Computed values

formula; space group; functional; result
RbMnScSe3; Cmcm; r2SCAN+rVV10; "EFG Vzz (Rb) 2.75 ×10²¹ V/m²; (Vxx − Vyy)/Vzz at the Rb site 0.30; magnitude of CQ(Rb) 8.87 MHz; max. NQR freq. (Rb) 4.50 MHz; EFG Vzz (Mn) -2.71 ×10²¹ V/m²; (Vxx − Vyy)/Vzz at the Mn site 0.05"
Rb2BeSiTe4; Fddd; r2SCAN+rVV10; "EFG Vzz (Rb) 2.67 ×10²¹ V/m²; (Vxx − Vyy)/Vzz at the Rb site 0.36; magnitude of CQ(Rb) 8.62 MHz; max. NQR freq. (Rb) 4.41 MHz; EFG Vzz (Be) 0.061 ×10²¹ V/m²; (Vxx − Vyy)/Vzz at the Be site 0.03"